Computed values

## diamond cubic silicon, indium–oxygen complex (In_Si–Oᵢ), charge 0, spin 1/2, about Cs symmetry, nucleus: Si with 1 O at 1.62 Å, 2 Si at 2.30 Å and 1 In at 2.65 Å, with the most spin
PBEsol on HSE06 geometries results
net unpaired spin inside the atomic Voronoi polyhedron: 0.187 electrons